At the HSE06 level, NaO2Ta (space group R3m) shows a theoretical bandgap energy of 2.4 eV.
At the HSE06 level, LuAP (space group Cmcm) shows a theoretical bandgap energy of 5.0 eV.
At the r²SCAN+rVV10 level, CuZr2NbSe6 (space group R-3) shows a theoretical bandgap energy of 0.0 eV.
According to HSE06, BaSrHf2Te6 (space group Pmn21) has a theoretical bandgap energy of 0.9 eV.
At the HSE06 level, F7RbTl2 (space group I4/mmm) shows a theoretical bandgap energy of 3.3 eV.
At the r2SCAN level, RhY3 (space group Pnma) shows a theoretical bandgap energy of 0.0 eV. Experimentally, it has a band gap of 0 eV (a metal, no gap).
At the HSE06 level, Br6Cu2Ti (space group C2/m) shows a theoretical bandgap energy of 1.8 eV.
According to HSE06, Au3RbSe2 (space group P-3m1) has a theoretical bandgap energy of 1.9 eV.
According to HSE06, BiCuSe2 (space group R-3m) has a theoretical bandgap energy of 0.5 eV.
At the HSE06 level, Cu2F12Sr5 (space group C222) shows a theoretical bandgap energy of 2.9 eV.
At the r2SCAN level, As4Au2Ba (space group Fddd) shows a theoretical bandgap energy of 0.2 eV.
At the HSE06 level, AuF5Li2 (space group I4/mcm) shows a theoretical bandgap energy of 4.0 eV.
At the HSE06 level, perovskite lanthanum rhodate shows a theoretical bandgap energy of 2.1 eV. When it is measured, the band gap is 1.35 eV.
According to PBE, Li3Zn (space group Fm-3m) has a theoretical bandgap energy of 0.0 eV.
According to PBE, La4O4SSe (space group C2/c) has a theoretical bandgap energy of 2.7 eV.
According to HSEsol, magnesium tetraphosphide (space group P21/c) has a theoretical bandgap energy of 1.1 eV.
According to r2SCAN, chromium ditelluride (space group R-3m) has a theoretical bandgap energy of 0.0 eV.
According to r²SCAN+rVV10, EuLi2Sn (space group Fm-3m) has a theoretical bandgap energy of 0.0 eV.
According to r²SCAN+D4, AlH2(BH4) (space group Pban) has a theoretical bandgap energy of 1.3 eV.
According to r²SCAN+rVV10, KO4SmZr (space group Pc) (remark: 4f levels left out) has a theoretical bandgap energy of 4.7 eV.
At the r2SCAN level, FLi3Mn2P2 (space group I4mm) shows a theoretical bandgap energy of 0.7 eV.
At the r2SCAN level, InPtSc2 (space group Fm-3m) shows a theoretical bandgap energy of 0.0 eV.
According to HSE06, BaZnS2 (space group P3m1) has a theoretical bandgap energy of 2.5 eV.
According to HSE06, As2Au3NaRb2 (space group R3m) has a theoretical bandgap energy of 1.3 eV.